Calculated properties

At the PW91 level, TaSi3C2Ge2 (Pm) (+0.8% uniaxial strain along [100]) shows a density of states within about 0.2 eV of the Fermi level of 0.175 states/eV per atom.

According to vdW-DF2, CoNi3Si8 (Pmmm) (+2% biaxial strain in the (001) plane, other dimensions held) has a calculated band gap of 0.00 eV.

At the revPBE+D3(BJ) level, AlB2N2Sb (Cm) (remark: doubtful: it relaxed to a cell whose proportions differ from the given one's by over 8%) shows a hole mass (harmonic mean over directions) of 0.207 m_e.

According to DFT-PBEsol, rock-salt SnP (Fm-3m) has a volume of 21.0 Å³ per atom.